[TASK on r2SCAN+rVV10 geometries] a shorted capacitor of polar (Pca21) Hf0.5Zr0.5O2 (001) between Mo(110) electrodes, 8 cation planes thick, ordered alloy, bcc Mo strained to fit the film, abrupt single-domain model, polarization counted from cubic fluorite, with Al in place of the metal of the electrode's first plane at its top interface, polarized away from the top interface (remark: not checked against measurements; an electrode reconstructed): shift of the top interface's electron barrier from the unmodified interface's = -0.29 eV
[r2SCAN+rVV10] shorted FeCAP made of (111)-oriented Pca21 Hf0.5Zr0.5O2 and Ru(0001) electrodes, 6 cation planes thick, ordered alloy, hcp Ru strained to fit the film, abrupt single-domain model, polarization relative to cubic fluorite, Mo replacing the metal in the top electrode's first plane, P pointing away from the top interface (remark: not checked against measurements): shift of the top interface's electron barrier from the unmodified interface's = -0.65 eV
[r2SCAN+rVV10] wurtzite Al0.67Sc0.33N(0001) film sandwiched between two Mo(110) electrodes under short-circuit boundary conditions, 8 cation planes thick, ordered alloy with zigzag chains of the rarer cation, bcc Mo strained to fit the film, abrupt single-domain model, with W in place of the metal of the electrode's first plane at its top interface, polarized away from the top interface (remark: not checked against measurements): shift of the top interface's electron barrier from the unmodified interface's = -0.04 eV
[r2SCAN+rVV10] wurtzite Al0.67Sc0.33N(0001) film sandwiched between two Pt(111) electrodes under short-circuit boundary conditions, 8 cation planes, ordered alloy with zigzag chains of the minority cation, fcc Pt strained to the film, abrupt single-domain model, first metal plane of the top electrode replaced by Nb, polarization pointing toward the top interface (remark: not checked against measurements; an electrode reconstructed): shift of the top interface's electron barrier from the unmodified interface's = -0.54 eV